Simulation summary

## GeSbBr in P-3m1
r2SCAN+D4 results
net moment: 0.0 μB per atom